Computed values

- BaMnO8S2 in P321: r²SCAN maximum local spin moment 4.444 Bohr magnetons
- F2TlV, (11-20) surface slab, slab thickness of about 10 Å, indexed in the ordered cell, Tl atoms nearest the surface replaced with Al: HSE06 maximum local spin moment 2.421 Bohr magnetons
- BiCuMnSe3 in P2_1/m, (001) facet, film thickness 16.5 Å: r²SCAN (remark: not the ground state) maximum local spin moment 4.466 Bohr magnetons
- ZrVAt6 in P-31m: MGGAC maximum local spin moment 2.599 Bohr magnetons